Simulation summary

Cr on Ge's site in diamond-cubic Ge (space group Fd-3m) (in its lowest form at each charge) was studied in HSE, where its change in formation energy at a hydrostatic volume change of -1.5% (charge -1, Fermi level at the valence band top) equals 28 meV, its change in formation energy at a hydrostatic volume change of +1.5% (charge -1, Fermi level at the valence band top) equals -30 meV, its change in formation energy at -2% biaxial strain in the (001) plane in the most favourable orientation (charge -1, Fermi level at the valence band top) equals -221 meV, its change in formation energy at +2% biaxial strain in the (001) plane in the most favourable orientation (charge -1, Fermi level at the valence band top) equals -326 meV, its change in formation energy at -1% strain under uniaxial stress along [110] in the most favourable orientation (charge -1, Fermi level at the valence band top) equals -87 meV and its change in formation energy at +1% strain under uniaxial stress along [110] in the most favourable orientation (charge -1, Fermi level at the valence band top) equals -124 meV.
Substitutional Sb (Sb_Fe) in bcc Fe (space group No. 229) was studied in RPBE (remark: this method missed its lab check), where its change in formation energy at a hydrostatic volume change of -1.5% equals 187 meV, its change in formation energy at a hydrostatic volume change of +1.5% equals -190 meV, its change in formation energy at -2% biaxial strain in the (110) plane equals 308 meV, its change in formation energy at +2% biaxial strain in the (110) plane equals -262 meV, its change in formation energy at -1% strain under uniaxial stress along [100] equals 38 meV and its change in formation energy at +1% strain under uniaxial stress along [100] equals -38 meV.
Within GGA-PBEsol, substitutional Sn (Sn_Au) in Au (remark: this method missed its lab check) is found to have a change in formation energy at a hydrostatic volume change of -1.5% of 87 meV, a change in formation energy at a hydrostatic volume change of +1.5% of -85 meV, a change in formation energy at -2% biaxial strain in the (111) plane of 22 meV, a change in formation energy at +2% biaxial strain in the (111) plane of -112 meV, a change in formation energy at -1% strain under uniaxial stress along [100] of -1 meV and a change in formation energy at +1% strain under uniaxial stress along [100] of -9 meV.
Within HSE, the Li-H pair (Li_Al–H_i) in AlN (in its lowest form at each charge) (remark: not checked against measurements) is found to have a change in formation energy at a hydrostatic volume change of -1.5% (charge 0) of 115 meV, a change in formation energy at a hydrostatic volume change of +1.5% (charge 0) of -120 meV, a change in formation energy at -2% biaxial strain in the (001) plane (charge 0) of 173 meV, a change in formation energy at +2% biaxial strain in the (001) plane (charge 0) of -232 meV, a change in formation energy at -1% strain under uniaxial stress along [100] in the most favourable orientation (charge 0) of 19 meV and a change in formation energy at +1% strain under uniaxial stress along [100] in the most favourable orientation (charge 0) of -60 meV.
Within HSE, Al on As's site in zinc-blende AlAs (space group F-43m) (in its lowest form at each charge) (remark: not checked against measurements) is found to have a change in formation energy at a hydrostatic volume change of -1.5% (charge -1, Fermi level at the valence band top) of 74 meV, a change in formation energy at a hydrostatic volume change of +1.5% (charge -1, Fermi level at the valence band top) of -77 meV, a change in formation energy at -2% biaxial strain in the (001) plane in the most favourable orientation (charge -1, Fermi level at the valence band top) of -59 meV, a change in formation energy at +2% biaxial strain in the (001) plane in the most favourable orientation (charge -1, Fermi level at the valence band top) of -321 meV, a change in formation energy at -1% strain under uniaxial stress along [110] in the most favourable orientation (charge -1, Fermi level at the valence band top) of -97 meV and a change in formation energy at +1% strain under uniaxial stress along [110] in the most favourable orientation (charge -1, Fermi level at the valence band top) of -79 meV.
Within HSE, Mg on Hf's site in monoclinic HfO2 (space group P21/c) (in its lowest form at each charge) (remark: not checked against measurements) is found to have a change in formation energy at a hydrostatic volume change of -1.5% (charge -2, Fermi level at the valence band top) of 49 meV, a change in formation energy at a hydrostatic volume change of +1.5% (charge -2, Fermi level at the valence band top) of -23 meV, a change in formation energy at -2% biaxial strain in the (001) plane (charge -2, Fermi level at the valence band top) of 162 meV, a change in formation energy at +2% biaxial strain in the (001) plane (charge -2, Fermi level at the valence band top) of -124 meV, a change in formation energy at -1% strain under uniaxial stress along [100] (charge -2, Fermi level at the valence band top) of 85 meV and a change in formation energy at +1% strain under uniaxial stress along [100] (charge -2, Fermi level at the valence band top) of -84 meV.
Si on Sc's site in L12 Al3Sc (space group Pm-3m) was studied in GGA-PBEsol (remark: not checked against measurements), where its change in formation energy at a hydrostatic volume change of -1.5% equals -8 meV, its change in formation energy at a hydrostatic volume change of +1.5% equals 6 meV, its change in formation energy at -2% biaxial strain in the (001) plane equals -38 meV, its change in formation energy at +2% biaxial strain in the (001) plane equals -8 meV, its change in formation energy at -1% strain under uniaxial stress along [100] equals -6 meV and its change in formation energy at +1% strain under uniaxial stress along [100] equals -2 meV.
The In-C pair (In_Si–C_i) in Si (in its lowest form at each charge) was studied in HSE, where its change in formation energy at a hydrostatic volume change of -1.5% (charge -1, Fermi level at the valence band top) equals 167 meV, its change in formation energy at a hydrostatic volume change of +1.5% (charge -1, Fermi level at the valence band top) equals -166 meV, its change in formation energy at -2% biaxial strain in the (001) plane in the most favourable orientation (charge -1, Fermi level at the valence band top) equals -188 meV, its change in formation energy at +2% biaxial strain in the (001) plane in the most favourable orientation (charge -1, Fermi level at the valence band top) equals -636 meV, its change in formation energy at -1% strain under uniaxial stress along [110] in the most favourable orientation (charge -1, Fermi level at the valence band top) equals -150 meV and its change in formation energy at +1% strain under uniaxial stress along [110] in the most favourable orientation (charge -1, Fermi level at the valence band top) equals -191 meV.